DFT results

Crystal; Space group; Functional; Result
AlGa3TeS2Se; Cm; PET-OMAD-S+D3(BJ) (machine-learned potential); "shear modulus (Hill average) 14.79 GPa; Young's modulus (Hill average) 38.75 GPa; highest zone-centre vibration of the computed cell 416.0 cm⁻¹; energy of mixing from AlGa3Te3Se and AlGa3S3Se in the P3m1 structure 17.39 meV/atom; Poisson's ratio (Hill average) 0.310"
Ba2MgBi2; Cmc21, No. 36; PET-MAD-S 1.6 (machine-learned potential); "shear modulus (Hill average) 14.21 GPa; Young's modulus (Hill average) 35.54 GPa; Poisson's ratio (Hill average) 0.251; longitudinal speed of sound in a polycrystal 2.703 km/s; transverse speed of sound in a polycrystal 1.559 km/s; elastic Debye temperature 149.8 K"
La5AsP3Sb; Cm, No. 8; MACE-MPA-0 (machine-learned potential); "shear modulus (Hill average) 40.96 GPa; Young's modulus (Hill average) 100.6 GPa; highest zone-centre vibration of the computed cell 238.2 cm⁻¹; energy of mixing from La5P4Sb and La5As4Sb in the C2/m structure 2.659 meV/atom; Poisson's ratio (Hill average) 0.228; longitudinal speed of sound in a polycrystal 4.585 km/s"
YCo2BGe; I4mm, No. 107; MACE-MPA-0 (machine-learned potential); "shear modulus (Hill average) 71.07 GPa; Young's modulus (Hill average) 177.5 GPa; elastic constant C11 216.0 GPa; elastic constant C12 61.01 GPa; elastic constant C13 87.54 GPa; elastic constant C33 159.4 GPa"
TaRh2Ga; P4/mmm, No. 123; PET-OMat-S (machine-learned potential); "shear modulus (Hill average) 89.46 GPa; Young's modulus (Hill average) 234.8 GPa; elastic constant C11 342.3 GPa; elastic constant C12 129.6 GPa; elastic constant C13 158.0 GPa; elastic constant C33 303.8 GPa"
Ba2HfZr2O8; C2/m, No. 12; r2SCAN; "shear modulus (Hill average) 41.48 GPa; Young's modulus (Hill average) 110.6 GPa; energy of mixing from Ba2Hf3O8 and Ba2Zr3O8 in the C2/m structure -4.173 meV/atom; Poisson's ratio (Hill average) 0.333; longitudinal speed of sound in a polycrystal 5.295 km/s; transverse speed of sound in a polycrystal 2.651 km/s"
Ba3HfSn2O9; P-3m1; SevenNet-0+D3(BJ) (machine-learned potential); "shear modulus (Hill average) 88.50 GPa; Young's modulus (Hill average) 221.4 GPa; elastic constant C11 264.9 GPa; elastic constant C12 88.78 GPa; elastic constant C13 90.56 GPa; elastic constant C33 263.7 GPa"
Nb3MoCo3; P6mm, No. 183; PET-OMat-S (machine-learned potential); "shear modulus (Hill average) 98.69 GPa; Young's modulus (Hill average) 253.1 GPa; highest zone-centre vibration of the computed cell 342.0 cm⁻¹; energy of mixing from Mo4Co3 and Nb4Co3 in the P6/mmm structure -17.00 meV/atom; Poisson's ratio (Hill average) 0.282; longitudinal speed of sound in a polycrystal 5.981 km/s"
Pt4Cu; I4/m, No. 87; EAM (force field); "shear modulus (Hill average) 73.69 GPa; Young's modulus (Hill average) 202.8 GPa; elastic constant C11 353.2 GPa; elastic constant C12 221.9 GPa; elastic constant C13 240.3 GPa; elastic constant C33 342.5 GPa"
Rh4NiZnIn2; P4/mmm; PET-OMat-S (machine-learned potential); "shear modulus (Hill average) 59.10 GPa; Young's modulus (Hill average) 158.8 GPa; elastic constant C11 271.1 GPa; elastic constant C12 89.29 GPa; elastic constant C13 146.3 GPa; elastic constant C33 214.1 GPa"
ordered In0.6Ga0.4N; R3m, No. 160; PBEsol; "shear modulus (Hill average) 64.34 GPa; Young's modulus (Hill average) 168.8 GPa; elastic constant C11 248.1 GPa; elastic constant C12 100.1 GPa; elastic constant C13 87.69 GPa"
Ca2PoTe; P4/mmm, No. 123; PBEsol; "shear modulus (Hill average) 23.54 GPa; Young's modulus (Hill average) 58.59 GPa; energy of mixing from CaPo and CaTe in the Fm-3m structure 5.317 meV/atom; Poisson's ratio (Hill average) 0.244; longitudinal speed of sound in a polycrystal 3.612 km/s; transverse speed of sound in a polycrystal 2.101 km/s"
NbCr6SnGe5; P-6m2; MACE-MPA-0 (machine-learned potential); "shear modulus (Hill average) 62.63 GPa; Young's modulus (Hill average) 164.8 GPa; highest zone-centre vibration of the computed cell 253.1 cm⁻¹; Poisson's ratio (Hill average) 0.316; longitudinal speed of sound in a polycrystal 5.459 km/s; transverse speed of sound in a polycrystal 2.832 km/s"
H4NF; P-43m; HSE06; "shear modulus (Hill average) 20.05 GPa; Young's modulus (Hill average) 52.80 GPa; elastic constant C11 88.79 GPa; elastic constant C12 27.58 GPa; elastic constant C44 15.01 GPa; Poisson's ratio (Hill average) 0.317"
AuGaBrI3; P1; PET-OMat-S+D3(BJ) (machine-learned potential); "shear modulus (Hill average) 5.92 GPa; Young's modulus (Hill average) 15.27 GPa; Poisson's ratio (Hill average) 0.290"
Rb2PdSe2; Immm, No. 71; HSEsol; "shear modulus (Hill average) 15.02 GPa; Young's modulus (Hill average) 38.88 GPa; Poisson's ratio (Hill average) 0.294; longitudinal speed of sound in a polycrystal 3.188 km/s; transverse speed of sound in a polycrystal 1.721 km/s; elastic Debye temperature 187.2 K"